Simulation summary

formula  space group  system  functional  remark  result
Si₂H₆* → 2 SiH₃* on Si-terminated tetragonal WSi₂(112) with 8.0 Cl/nm² preadsorbed  -  1.24 nm² cell  harmonic transition-state theory on r2SCAN+rVV10//rev-vdW-DF2  the same calculation in rev-vdW-DF2 missed its lab check on clean surfaces' barriers; the layer has a lower arrangement that the search missed; the surface itself rearranges; may include a further rebuilding of the surface; no saddle, and the path may rise further  log10 of the reaction probability per collision from the gas (300 °C, if the layer doesn't block it) -23.4
α-Al₂O₃  -  substitutional C on the Al site, net spin 1 μB at charge 0 and 0 μB at charge -1  HISS + one-dimensional multiphonon theory with HSE06 coupling  it has rearranged away from the named sites; depends on where the coupling is taken; such values missed their lab check badly, and real capture can be far faster  direct multiphonon capture cross-section at 300 K (electron capture at charge 0) 3.2e-15 cm²
wurtzite-phase AlN(0001) layer between two niobium (111) contacts held at the same potential  -  8 cation planes thick, bcc Nb strained to fit the film, abrupt single-domain model  PBEsol with a finer k-mesh on r2SCAN+rVV10 geometries  the same calculation in HSE06 missed its lab check; an electrode reconstructed  electron barrier (interface that the polarization points away from) 2.02 eV; electron barrier (interface that the polarization points toward) 2.21 eV; hole barrier (interface that the polarization points away from) 2.20 eV; hole barrier (interface that the polarization points toward) 2.01 eV
unsupported monolayer graphene  -  one impact of a neutral 25 eV Ar atom, incident along the normal, on a line that passes 0.76 Å from C at the top and 0.86 Å from C at the top, slab at 0 K, depths below the host's highest atom, negative above it  r2SCAN molecular dynamics  one trajectory, not a mean  kinetic energy of the projectile (at 1.2 fs) 25.03 eV; kinetic energy of the projectile (at 7.1 fs) 24.71 eV; kinetic energy of the projectile (at 13.1 fs) 22.12 eV; kinetic energy of the projectile (at 20 fs) 12.30 eV; kinetic energy of the projectile (at 23.6 fs) 6.70 eV; kinetic energy of the projectile (at 46.2 fs) 0.53 eV
H-covered Si₀.₅Ge₀.₅(100) surface (2×1, 1 H on each dimer atom)  -  etch step (*Ge)2(*SiH)Ge• + CH3Cl(g) → (*Ge)2(*SiH)GeCl + CH3(g) (the dangling bond taking Cl from CH3Cl), 1.22 nm² cell  transition-state theory on RPBE//r2SCAN+rVV10  r2SCAN+rVV10 missed its lab check on barriers; one random arrangement of the alloy; semilocal DFT tends to lower or remove radicals' barriers  log10 of the rate of crossing the barrier in s⁻¹ (from the gas at 1 Torr, per free site, 25 °C) -4.9; log10 of the rate of crossing the barrier in s⁻¹ (from the gas at 1 Torr, per free site, 250 °C) -1.2; log10 of the rate of crossing the barrier in s⁻¹ (from the gas at 1 Torr, per free site, 600 °C) 1.1
SiO₂(101) surface (α-cristobalite) bearing 4.9 OH/nm² as single silanols  -  reaction O-H* + VOCl3 → O-VCl3(OH)* (addition across a double bond), 1.63 nm² cell  ωB97M-V//r2SCAN+rVV10  not checked against measurements; a lower path may exist  activation barrier (from the adsorbed state) 1.22 eV; transition-state energy (relative to the separated reactants) 0.74 eV; reverse barrier 0.56 eV; overall barrier (largest rise from any state to a later one) 1.22 eV
Te segregated to a substitutional site at the Σ5 (210)[001] STGB in fcc Cu  -  one Te atom per 0.14 nm² of boundary, pulled along its normal at 0 K with the lateral lattice held, 30-site bicrystal 3.6 Å across at its narrowest with boundaries 12 Å apart, strain counted from the clean bicrystal's length, tension positive  r²SCAN  a rearranged structure's, as it has already given way in part  normal stress (at 24% strain) 8.1 GPa; normal stress (at 24.75% strain) 8.2 GPa
AlGaSb₂  P4̄m2  substitutional Pb on the Al site, an ordered alloy  DD-RSH-CAM  this method missed its lab check on levels  zero phonon line (hole capture at charge 0) 1.00 eV; relaxation energy (hole capture at charge 0) 0.12 eV; mean phonon energy (hole capture at charge 0) 21 meV; lower bound on the Huang Rhys factor (hole capture at charge 0) 5.8; classical barrier to nonradiative capture (hole capture at charge 0) 1.54 eV; emission peak if radiative (hole capture at charge 0) 0.87 eV
the gas-phase protolysis In(CH3)3 + PH3 → In(CH3)2(PH2) + CH4  -  -  r2SCAN-D4//ωB97X-D3(BJ)  the same calculation in ωB97M-V missed its lab check on activation energies  activation enthalpy at 298 K (from separated reactants, singlet path) 83.8 kJ/mol
Ag diffusion along the coincidence interface of Cu(111) with Ti(0001)  -  matched at 4:3 surface cells, rotated by 30°, Ti strained by -0.6% and -0.6%  PBEsol  the same calculation in r2SCAN missed its lab check; an idealized interface; may depend on the cell's width  migration barrier of the Ag interstitial or interstitialcy (along [-101]) 1.14 eV; migration barrier of the Ag interstitial or interstitialcy (along [1-21]) 1.14 eV
the reaction N2H4* → 2 NH2* on Ir(211) precovered with 1.6 (Cp) per nm²  -  1.82 nm² cell  harmonic transition-state theory on RPBE//rev-vdW-DF2  any barrier to entering the layer is left out  log10 of the reaction probability per collision from the gas (300 °C, if the layer doesn't block it) 0.0
Al₃Nb  I4/mmm  Al vacancy paired with an interstitial O atom, vacancy on the 4d Al site, D022 structure  LAK + defect scattering theory  not checked against measurements; only the initial slope, as a whole at.% may add far less  residual resistivity in the dilute limit (averaged over directions) 210 μΩ cm per at.%
HfZrO4  Pc  C on O's site next to La on Hf's site, polar orthorhombic phase, Hf and Zr in alternate (001) planes, charge +1, at a 4-fold site of O, C1 symmetry, local vibrational mode: the only one  r²SCAN  its lab check passed, but had no case like this  harmonic wavenumber 882 cm-1; harmonic wavenumber (¹³C in place of ¹²C at the defect's C) 859 cm-1
As-for-Ga substitution in a freestanding monolayer of GaSe  -  -  r2SCAN+rVV10  not checked against measurements  formation energy when neutral (from solid As and solid Ga) 2.46 eV
the gas-phase ion-pair formation e⁻ + V(SiMe3)Cl3 → V(SiMe3)Cl2⁺ (rearranged) + Cl⁻ + e⁻  -  -  PBE0-D3(BJ)//ωB97X-D3(BJ)  not checked against measurements  thermochemical threshold energy at 0 K 6.42 eV
polar Pca2₁ HfO₂ with cation-site fractions of 12.5% Y and 6.25% Mo  -  stress-free, one quasi-random Hf26Y4Mo2O64 cell  r2SCAN+rVV10  not checked against measurements  Hill bulk modulus 193 GPa; Hill shear modulus 102 GPa
wurtzite AlN  P6₃mc  N vacancy paired with substitutional Mg on the Al site, charge +1, spin 1/2, about Cs symmetry, nucleus: Al with 3 N at 1.83 to 1.85 Å, with the most spin, mean of 2 alike  r2SCAN on HSE06 geometries  -  quadrupole coupling eQVzz/h of ²⁷Al 21.7 MHz; net spin on the atom (in its Voronoi cell) 0.215 electrons
zinc-blende AsGa  F4̄3m  interstitial Fe atom, charge +2, spin 2, about C3v symmetry, nucleus: As with 4 Ga at 2.51 to 2.52 Å and 1 Fe at 2.61 Å, 2.61 Å from the atom with the most spin  PBEsol on HSE06 geometries  rough, as it's sensitive to the k-mesh  quadrupole coupling eQVzz/h of ⁷⁵As -5.80 MHz
GaAl7N8  Cm  Bi on Al's site, an ordered alloy, on the 4b site with 4 N neighbours at a mean 1.89 Å  r2SCAN with HSE06 band edges  -  highest stable charge 2 e
a-In-Ga-O (cation ratio In:Ga = 1:5)  -  O atom (bonded to 1 In and 2 Ga; 3.91 Å from the defect) at interstitial H (charge -1; as H on metal; nearest metals Ga at 1.5 Å, In at 2.3 Å, Ga at 2.3 Å, Ga at 3.5 Å and Ga at 3.5 Å)  r²SCAN  such values missed their lab check; a learned potential made the glass; usually not the lowest form at this charge; includes a lasting rearrangement of the glass; the sign means little, as η is near 1  quadrupole coupling C_Q of ¹⁷O 4.43 MHz; field-gradient asymmetry η 0.92
a-Ga-Zn-O (cation ratio Ga:Zn = 2:1)  -  O atom (bonded to 1 Ga and 2 Zn; 3.45 Å from the defect) at an O vacancy (charge +2; the missing O was bonded to 2 Ga and 1 Zn; nearest metals Zn at 2.6 Å, Zn at 3.0 Å, Ga at 3.1 Å, Ga at 3.2 Å and Ga at 3.6 Å)  LAK on r2SCAN geometries  such values missed their lab check; a learned potential made the glass  quadrupole coupling C_Q of ¹⁷O 4.48 MHz
reaction of H₃PO₄ with MoO₂(OH)–OMoO₂OH (model compound for MoO₃) that cleaves the Mo–O linkage in aqueous solution  -  4 further explicit waters, etchant at 1 mol/L, an alternative to the lowest path found, a path on which the metal first binds the new group  PBE0-D3(BJ)/SMD//B3LYP-D4  this method missed its lab check; the metal has fewer neighbors than in many solids, so may react far more easily than its film; the metal may hold too few waters; ωB97M-V's barriers on metals are below measured ones; forms with a further bridge, which can be much lower, were left out  Gibbs energy barrier at 25 °C (largest rise from the reactants or any minimum reached first) 32.5 kJ/mol
O vacancy near the o-Hf₀.₅Zr₀.₅O₂(100)/a-Al₂O₃ interface  -  0.1 Å into the amorphous Al2O3 from interface 2, at a site bonded to 2 Al + 1 Hf + 1 Zr  HSE06  one site in one model; this method missed its lab check  effective correlation energy U (charge 0) 0.94 eV
monoclinic HfO2(001) between Ti3AlC(001) electrodes  -  Hf atom (bonded to 5 O at 1.97 to 2.30 Å and 1 B at 2.58 Å; bonded to the added B; 2.6 Å into the monoclinic HfO2(001) from the electrode's outer plane) at interstitial B (0.6 Å outside the electrode's outer plane) in a stack  r2SCAN ΔSCF  atoms' shifts narrowly missed their lab check; one small model of the interface; the stack's own moments are left out; a final state screened by an electron from the metal, up to 1 eV under the poorly screened one; the oxide's binding energies are probably too high  difference of the Hf 4f binding energy from that of gaseous HfF4 (the solid's counted from the Fermi level, and the gas's from the vacuum level) -8.99 eV
an interstitial H2 molecule in amorphous In-Ga oxide (In:Ga = 1:2)  -  -  DD-PBE0  a learned potential made the glass; not checked against measurements  standard deviation over sites beside voids of the lowest single-hop barrier (charge 0, H2 moves to another place) 0.48 eV
TiN/o-Hf₀.₅Zr₀.₅O₂/TiN stack in short circuit ((001)-oriented Pca2_1 film, Ti-terminated (111) electrodes)  -  8 cation planes thick, ordered alloy, rock-salt TiN strained to fit the film, abrupt single-domain model, polarization counted from cubic fluorite, polarized from bottom to top, with one O vacancy between cation planes 5 and 6 from the bottom, on a site that is threefold in the bulk, one per 79 Å², neutral cell  PBEsol on r2SCAN+rVV10 geometries  not checked against measurements; the film became distorted at an interface  vacancy formation energy (relative to O2 at 0 K, uncorrected) 6.24 eV
clean Ge(001)-2×1, strained by −3.0% in its plane  -  neutral S atom on Ge's site, 1.20 nm² cell  r2SCAN+rVV10  this method missed its lab check; includes a rearrangement of the surface; the dopant has lost some of that site's bonds  segregation energy from the ninth atomic layer to the third atomic layer (between the dimer rows) (negative if favourable) -0.65 eV; segregation energy from the ninth atomic layer to the fourth atomic layer (under a dimer row) (negative if favourable) -1.11 eV
Si-C bond of SiF₃-CH₂F cleaved by water in aqueous solution (a cluster model of an as-made or plasma-treated low-k film)  -  3 further explicit waters, in pure water, associative path  ωB97M-V/SMD//B3LYP-D4  this method missed its lab check; the change with temperature is unreliable  Gibbs energy barrier at 80 °C (largest rise from the reactants or any minimum reached first) 139.4 kJ/mol; log10 of the Eyring rate per bond in s⁻¹ (80 °C, in pure water) -7.8; Gibbs energy barrier at 160 °C (largest rise from the reactants or any minimum reached first) 152.9 kJ/mol; log10 of the Eyring rate per bond in s⁻¹ (160 °C, in pure water) -5.5
wurtzite GaN  P6₃mc  substitutional S on the N site paired with substitutional Mn on the Ga site, charge +1, spin 2, about Cs symmetry, nucleus: N with 4 Ga at 1.96 to 1.98 Å, 2.75 Å from the atom with the most spin  HSE06  -  net p spin on the atom (in its PAW sphere) 0.013 electrons
O₄SiZr  I4₁/amd  substitutional Y on the Zr site paired with substitutional La on the Zr site, charge 0, spin 1, about C1 symmetry  DD-PBE0 on HSE06 geometries  the defect's images may have set the spin's place  net spin on all the La atoms 0.01 electrons; net spin on all the O atoms 2.05 electrons; net spin on all the Si atoms -0.03 electrons; net spin on all the Y atoms 0.00 electrons; net spin on all the Zr atoms -0.03 electrons
amorphous-phase Ga₂O₃  -  O atom (bonded to 3 Ga at 1.82 to 1.93 Å) (the highest in coupling of 3 such), defect-free, quenched sample 5  LAK on r2SCAN geometries  such values missed their lab check; a learned potential made the glass  quadrupole coupling C_Q of ¹⁷O 5.78 MHz
a-In-Ga-O (cation ratio In:Ga = 2:1)  -  O atom (bonded to 3 In and 1 Ga at 1.97 to 2.31 Å), defect-free, quenched sample 5  LAK on r2SCAN geometries  such values missed their lab check; a learned potential made the glass  quadrupole coupling C_Q of ¹⁷O 3.53 MHz